DFT results

Within PET-OMAD-S (machine-learned potential), C3 Nb1 Ta2 (P-3m1) is found to have an E_f of -0.67 eV/atom.
Within optB88-vdW, B2 Ir1 La2 N2 Rh1 (P-4m2) (remark: doubtful: it includes the strain energy of another functional's geometry) is found to have an E_f of -1.21 eV/atom.
Within DFT (r2SCAN), Bi1 Ga1 Ge2 (I-42d) is found to have an E_f of 0.09 eV/atom.
ZrPtNi4 (F-43m) was studied in SevenNet-l3i5 (machine-learned potential), where its E_f equals -0.49 eV/atom.
Within DFT (r2SCAN), Ag1 Pt1 Ru2 (R3m) is found to have an E_f of 0.11 eV/atom.
Within PET-OMAD-S+D3(BJ) (machine-learned potential), CsSnBiBr6 (P-31c) (remark: doubtful: it relaxed to a cell whose proportions differ from the given one's by over 8%) is found to have an E_f of -1.22 eV/atom.
Al2 Ga1 In1 S2 Se2 (Cm) was studied in rev-vdW-DF2, where its E_f equals -0.69 eV/atom.
As2 Cs1 In1 Mg1 (C2/m) was studied in revTPSS (remark: doubtful: it includes the strain energy of another functional's geometry), where its E_f equals -0.53 eV/atom.